When InRh2Ba (10-10) in R-3m (slab thickness = 5.3 Å) is calculated with DFT-r2SCAN, the mean distance to the nearest neighbour is 2.629 Å, the distance between the film's outermost nuclei is 3.346 Å and the shortest distance between two atoms is 2.477 Å.
When Ir9Ti2Sc in P4/mmm is calculated with DFT-r2SCAN, the lattice constant a is 3.873 Å and the lattice constant c is 11.62 Å.
When Al7Ni3CoRh3 in P1 is calculated with DFT-r2SCAN, the density of states within about 0.4 eV of the Fermi level is 0.486 states/eV per atom.
When AlSr in Cmcm is calculated with r2SCAN+D3(BJ)-ATM, the density of states within about 0.4 eV of the Fermi level is 0.699 states/eV per atom.
When Hf3NbCo2 in P4/mmm is calculated with PBEsol+DMFT, the largest lasting moment of a d shell in the paramagnet is 0.266 μB, the largest instantaneous moment of a d shell is 1.756 μB and the mass enhancement of the quasiparticles is 1.258.
We ran r2SCAN+D3(BJ) on a neutral P vacancy (next to 3 Ti and 3 V) in TiV3C2P2 in P3m1 (32-atom cell) and found that its density of states within about 0.4 eV of the Fermi level is 0.458 states/eV per atom.
We ran DFT-PBEsol on NiMoO4 (nickel molybdate) in Cmcm and found that its lowest optical phonon at the zone centre (negative if imaginary) is 112.4 cm⁻¹.
When neutral Mn_Ga in Ga2Pd3Mn in P4/mmm (24-atom simulation cell, with respect to the elemental phases) is calculated with OFR2 (remark: doubtful: it includes the strain energy of another functional's geometry), the formation energy is 0.39 eV.
We ran DFT-HSE06 on Cu8Co (001) in I4/mmm (slab thickness = 3.6 Å) (remark: doubtful: it includes the strain energy of another functional's geometry) and found that its surface energy is 1.43 J/m².
When WTa4C5 in C2/m is calculated with DFT-PBEsol, the elastic Debye temperature is 582.1 K.
We ran AM05 on Al_Si (site 3 of 3) in Ni3Co2Si10 in I4/mmm (10% Al-doped) and found that its density of states within about 0.4 eV of the Fermi level is 0.207 states/eV per atom.
When Mn substituting for V in NbVW2 in F-43m (1 in 8) is calculated with DFT-r2SCAN, the lattice constant a is 6.299 Å, the mean distance from the doped site to its 8 nearest neighbours is 2.706 Å and the change in volume per atom is -0.482 %.